Computed values

compound & symmetry & system & functional & remark & result \\
\hline
Pt6SnBi & I4mm & - & DFT (r2SCAN) & - & magnetization M 0.0 μB per atom \\
CeNi3 & R-3m & - & r2SCAN+rVV10 & - & shear elastic modulus 55 GPa; Young's modulus of elasticity 147 GPa \\
Hf3TaIn2B6 & P3m1 & - & DFT (r2SCAN) & - & V/N 13 A^3/atom \\
Hf2ZrO6 & Pca21 & - & DFT (r2SCAN) & - & calculated E_g 4.6 eV \\
Zr3NiPt2 & Cmcm & (100) surface, no spin & DFT (r2SCAN) & - & surface energy γ 2.0 J/m2 \\
FeCoSn & P21/m & - & DFT (r2SCAN) & - & D_calc 7.93 g/cm^3; cohesion energy 4.07 eV/atom; DOS at the Fermi level 0.673 per eV per atom \\
SnB3O6 & R3 & - & DFT (r2SCAN) & - & V/N 12 A^3/atom \\
Sb(N3)3 & P-1 & - & r2SCAN+rVV10 & - & formation energy 0.6 eV/atom \\
Hf2TaC3 & C2/m & - & DFT (r2SCAN) & - & calculated E_g 0.0 eV \\
AcCu3 (110) surface & Immm & - & r2SCAN+rVV10 & - & surface energy γ 1.1 J/m2 \\
CuMgAsO4 (101) surface & Cmcm & - & DFT (r2SCAN) & - & surface energy γ 0.6 J/m2 \\
KHf4Nb2N9 (211) surface & P2/m & - & DFT (r2SCAN) & - & surface energy γ 1.0 J/m2 \\
Bi2GeTeO8 & I-4 & - & hybrid DFT (HSE06) & - & calculated minimum vertical gap between the valence and conduction bands 3.01 eV; bandgap calculated with spin–orbit coupling (SOC) 2.77 eV \\
In4GeS3 & I4/mmm & (101) surface & DFT (r2SCAN) & - & surface energy γ 0.5 J/m2 \\
AgAlSiTe4 & I-4 & - & DD-RSH-CAM with spin-orbit coupling & - & calculated difference between the lowest direct and fundamental band gaps (E_dir − E_g) in DD-RSH-CAM 0.41 eV \\
Li3La4CuO4Te4 & P-42m & - & DFT (r2SCAN) & - & shear elastic modulus 36 GPa; Young's modulus of elasticity 90 GPa \\
alpha-Cu3V2O8 (012) surface & - & - & r2SCAN+U & - & surface energy γ 0.8 J/m2 \\
Lu6Os6Ga16Si & Fm-3m & - & r2SCAN, harmonic & - & min ω_opt(Γ) (r2SCAN, < 0 if imaginary) 60 cm-1; largest vibrational wavenumber at the Brillouin-zone centre (r2SCAN, LO shift omitted) 294 cm-1; softest cell-doubling zone-boundary phonon in r2SCAN (imaginary frequencies given as negative) 40 cm-1; frequency of the most unstable phonon mode from r2SCAN (negative, or 0 if all modes are stable) 0 cm-1; maximum phonon wavenumber at the r2SCAN level 295 cm-1; first moment of the normalized r2SCAN phonon density of states 148 cm-1 \\
HfTaB3 & Cmcm & (010) surface & DFT (r2SCAN) & - & surface energy γ 4.0 J/m2 \\
Y4PtS2 & Cmcm & (021) surface & DFT (r2SCAN) & - & surface energy γ 1.0 J/m2 \\
MnFeAu2 & I4/mmm & - & DFT (r2SCAN) & - & maximum local magnetic moment 4.16 Bohr magnetons; magnetic polarization J 0.00 T; magnitude of the spin polarization at the Fermi level 0.00 %; E(lowest non-FM order) − E(FM) -62 meV per magnetic atom \\
Nb38WO40 & P4 & - & DFT (r2SCAN) & - & formation energy -2.2 eV/atom \\
Ni2Pd4AgAu3 & C2/m & - & r2SCAN+rVV10 & the magnetic order is undecided & maximum local magnetic moment 1.16 Bohr magnetons; magnetic polarization J 0.23 T; magnitude of the spin polarization at the Fermi level 41 %; E(lowest non-FM order) − E(FM) 1 meV per magnetic atom \\
Ba2In2Bi3 & C2/m & - & r2SCAN+rVV10 & - & magnetization M 0.0 μB per atom \\